* single Co adatom on Cu(111) with Ti in a quarter of its top layer: r2SCAN+rVV10 (remark: the adatom is metastable, as it's lower once it enters or rearranges the surface; functionals disagree on its spin; the added element's arrangement is assumed) nearest-neighbor Cu distance at the lowest-energy site 2.35 angstrom, height above the topmost atom of the clean surface at the most stable adsorption site 1.49 angstrom, Bader charge at the preferred adsorption site -0.02 e, absolute value of the Hirshfeld-projected spin moment on the adatom, most stable site 2.10 μB
* a shorted capacitor of polar (Pca21) Hf0.5Zr0.5O2 (001) between Ti-ended TiN(111) electrodes, 8 cation planes thick, ordered alloy, rock-salt TiN strained to fit the film, abrupt single-domain model, polarization counted from cubic fluorite, with Pt in place of the metal of the electrode's first plane at its top interface, polarized away from the top interface: r2SCAN+rVV10 (remark: not checked against measurements; an electrode reconstructed; the film became distorted at an interface; the reference film became distorted at an interface) shift of the top interface's electron barrier from the unmodified interface's 1.69 eV
* gaseous Cr(C5H4Me)2, from the crystal, s.g. P21/c, 4 f.u./primitive cell: rev-vdW-DF2 lowest harmonic vibrational wavenumber 34 cm^-1
* Al(CH3O)Cl(ads) → Al(CH3O)(ads) + Cl(ads) on Al-terminated D023-ZrAl3(110): optB88-vdW//rev-vdW-DF2 (remark: this method puts whole depositions too far uphill) ΔE_rxn (species adsorbed separately) 0.52 eV
* a-InGaZnO (In:Ga:Zn = 3:1:2), Ga atom (with a share of the trapped electrons; neighbours O at 1.88, 1.88, 2.08 and 2.14 Å; nearest metal In at 2.71 Å; 1.79 Å from the defect) at an O vacancy with one H 2.3 Å away (charge -1; as H on metal; the missing O was bonded to 3 In and 1 Ga; the metals nearest to the vacant site are Ga at 1.8 Å, In at 2.1 Å, In at 2.3 Å, In at 2.7 Å and Zn at 3.0 Å): r2SCAN (remark: not checked against measurements; a learned potential made the glass; the structure isn't a minimum in HSE06; it may ionize in a larger cell; metals trap two of the electrons, and in HSE06 such forms are almost never as stable as charge +1; without the cell's charged background, about 0.2 eV higher per unit of positive charge; with the core hole its sign may differ) initial-state ΔBE(Ga 1s) vs. the Ga mean in the defect-free film -0.02 eV, ΔEB(Ga 1s, initial state) with respect to the same site in the defect-free cell 0.01 eV
* HF-mediated Si–Ge bond scission in the SiGe model cluster SiF3-Ge(GeH3)3 in water, 3 additional explicit H₂O, etchant at 1 mol L⁻¹, associative reaction path: ωB97M-V/SMD//B3LYP-D4 (remark: this method missed its lab check) ΔE_elec of the product complex vs. separated reactants -131.5 kJ/mol
* amorphous In-Ga mixed oxide with a molar In-to-Ga ratio of 3:1, O atom (neighbours Ga at 1.86 Å (which has 4 O), In at 2.05 Å (4 O), In at 2.37 Å (6 O); 2.42 Å from the defect) at an O vacancy (charge 0; the missing O was bonded to 2 In and 1 Ga; nearest metals In at 1.6 Å, Ga at 1.6 Å, In at 2.3 Å, In at 3.2 Å and Ga at 3.5 Å): LAK ΔSCF on r2SCAN geometries (remark: not checked against measurements; a learned potential made the glass) ΔBE(O 1s) relative to the O mean in the defect-free film 0.23 eV
* B4 zinc monoxide, N dopant on an O site next to an Ag dopant on a Zn site, charge +2, spin 1, about Cs symmetry, nucleus: Zn with 4 O at 1.92 to 2.11 Å, 2.89 Å from the atom with the most spin, mean of 2 alike: DD-PBE0 on HSE06 geometries CQ(⁶⁷Zn) 40.8 MHz, N↑ − N↓ in the atom's Voronoi cell 0.014 electrons
* barium difluoride in Fm-3m, cubic, fluorite structure, (001)[110] shear, other stress components relaxed: r2SCAN (remark: past the first instability in r2SCAN) minimum acoustic wave modulus ρv_min² (24.5% shear strain) 5.0 GPa
* AlAs in F-43m, under a constant hydrostatic pressure of 8 GPa, in tension along [100], other stresses relaxed, stress and strain counted from the hydrostatic state: r2SCAN (remark: past the first instability in r2SCAN) min. phonon freq. (22.5% tensile strain, small-supercell q-points, excl. Γ acoustic modes, imaginary if < 0) 1.52 THz, min. phonon freq. (25% tensile strain, small-supercell q-points, excl. Γ acoustic modes, imaginary if < 0) 1.29 THz, min. phonon freq. (27.5% tensile strain, small-supercell q-points, excl. Γ acoustic modes, imaginary if < 0) 1.00 THz
* near-interfacial O vacancy in the am-Al2O3/ZnO(11-20) heterostructure, layer: amorphous Al2O3, distance from interface 2: 2.3 Å, bonded atoms: 3 Al: r2SCAN (remark: one site in one model; a nearby site is lower; a lower state of another sort isn't counted; not converged with the cell's size; a lower structure may be missing; the same calculation in HSE06 missed its lab check) effective U for charge state +1 1.00 eV
* 4H-carborundum, N dopant on a C site next to C on the Si site, ground-state structure at each charge state q: DD-r2SCAN (remark: not checked against measurements) algebraically smallest eigenvalue of Pij, the elastic dipole tensor, in the -1 charge state with EF at the valence-band edge (positive if the crystal expands) -18.9 eV, intermediate principal component of the defect elastic dipole in charge state -1, Fermi energy at the valence-band maximum, positive for a defect that expands the host -16.5 eV, largest eigenvalue of the defect force-dipole tensor at charge -1, with the Fermi level at the valence band edge (positive when the defect expands the lattice) 4.8 eV
* amorphous Ga-Zn oxide (Ga:Zn = 1:2), Ga atom (bonded to 4 O; 3.64 Å from the defect) at interstitial H (charge +1; as a hydroxyl; nearest metals Zn at 2.5 Å, Ga at 2.5 Å, Zn at 2.6 Å, Zn at 2.9 Å and Zn at 3.1 Å): r2SCAN (remark: such values missed their lab check; a learned potential made the glass) C_Q (e²qQ/h) of ⁷¹Ga -9.4 MHz, EFG asymmetry parameter η 0.71
* MoO2Br2 adsorbed on Mo(321) precovered with 5.4 Al per nm², 1.11 nm² cell: r2SCAN+rVV10//rev-vdW-DF2 (remark: the same calculation in rev-vdW-DF2 missed its lab check on clean surfaces; it may split as it lands) E_ads (negative if bound) -5.85 eV
* polar orthorhombic (Pca21) ZrO2 with La on 6.25% of the cation sites and compensating vacancies on 1.56% of the O sites, (111) film at +1% biaxial strain, one quasi-random Zr30La2O63 cell: r2SCAN+rVV10 average polar anion displacement relative to the fluorite structure 0.264 angstrom
* reaction Co(tmeda)* → Co(CH3N(CH2)CH2CH2N(CH3)CH3)* + H* on Al/Co-terminated CoAl(110) precovered with 5.5 AlCl per nm², 0.91 nm² cell, tmeda: tetramethylethylenediamine: harmonic transition-state theory on optB88-vdW//rev-vdW-DF2 (remark: the same calculation in rev-vdW-DF2 missed its lab check on clean surfaces' barriers; an adsorbed state may be short-lived) log10(kf/s⁻¹) at 200 °C 2.0, log10(kf/s⁻¹) at 300 °C 3.8, log10(kf/s⁻¹) at 400 °C 5.0, log10 kb (s⁻¹ per site, unit coverages) at 300 °C 6.6